First-principles data

crystal & symmetry & system & method & work function Φ [eV] \\
\hline
(010) Al3Y3Zn2 surface & Cmcm, orthorhombic & d_slab = 10.5 Å & HSE06 & 3.28 \\
(001) AlAu5Pd6 surface & Immm, orthorhombic & d_slab = 12.4 Å & HSE06 & 5.20 \\
(11-20) CaCu2MgP2 surface & P-3m1, trigonal & d_slab = 5.9 Å & LDA & 4.26 \\
C4Ta2TiW & - & (100)-oriented film, thickness of about 9 Å, with substitution of the outermost Ti by Hf & PBEsol & 3.58 \\